Simulation summary

- PbPuV2O8 [C2/m]: r2SCAN meta-GGA Pu magnetic moment 3.50 μB
- TiCoPd [C2/m]: r2SCAN meta-GGA net spin moment 0.00 Bohr magnetons per atom
- Li2Se2O7 [Pnma]: r2SCAN meta-GGA average Bader charge of Li 0.92 e, average Bader charge of Se 2.94 e, average Bader charge of O -1.10 e
- KTlI2 [R-3m]: r²SCAN+rVV10 energy above the convex hull 15 meV/atom, cohesive energy 2.74 eV atom⁻¹, mass density 4.84 g cm⁻³, heat of formation with spin-orbit effects included -1.143 eV atom⁻¹